W2MoSi6 [C222], +1.5% biaxial strain in the (001) plane, other dimensions held by PBEsol => theoretical band gap 0.00 eV
Mg7PbSe6Te2 [Amm2] by PBEsol => theoretical band gap 1.75 eV